Calculated properties

At the PET-OMat-S (machine-learned potential) level, TaNbMo₂P₄ [Pmm2] shows a bulk modulus of 195 GPa.
At the PBE+U level, MnIn₂O₄ [Fd3̄m] (under biaxial strain of +1.5% in the (001) plane, other dimensions fixed) shows a net moment of 0.0 μB/atom.
According to PBE, ZrTa₃Nb₄N₈ [P3m1] (at 6 GPa) has a density of states within about 0.4 eV of the Fermi level of 0.232 states/eV per atom.
According to PBEsol, PtPdSn8 [C222] (+2% uniaxial strain along [100]) has a lattice constant a of 6.547 Å, a lattice constant b of 11.31 Å, a lattice constant c of 6.370 Å, a density of 8.814 g/cm³, a mean distance to the nearest neighbour of 2.782 Å and a shortest distance from Sn to its first shell of neighbours of 2.780 Å.
At the PBE level, Al₄C₂Ge [R3m] (at 3 GPa) shows a volume of 14 Å³/atom.
According to LDA, Zr₂WTaSi₄ [Pm] has a density of 8.773 g/cm³, a mean distance to the nearest neighbour of 2.539 Å, a lattice constant a of 5.049 Å, a lattice constant b of 3.857 Å, a lattice constant c of 6.416 Å and a β of the conventional cell of 92.21 °.
According to PBE+D3(BJ), TaNBr [P3m1] (at 3 GPa) has a volume of 16 Å³/atom.
At the rigid-ion Morse (force field) level, tetragonal BaTiO3 [P4mm] (+1.6% uniaxial strain along [001]) (remark: doubtful) shows an energy relative to the unstrained cell of 1.308 meV/atom and a uniaxial stress, positive in tension of 2.000 GPa.
According to r2SCAN, MgS (magnesium sulphide) [P6₃mc] has a lowest optical phonon at the zone centre (negative if imaginary) of 66.12 cm⁻¹.
At the r²SCAN+rVV10 level, Ti₂Cl₃I₃ [Pm] shows a largest spin moment on one atom of 0.028 μB.
At the LAK level, a sheet of ZrTiS6 (+3% biaxial strain in its plane) shows a computed band gap of 1.2 eV.
At the PET-OMat-S (machine-learned potential) level, PrRu₃C₂ [P6/mmm] shows a volume of 13 Å³/atom.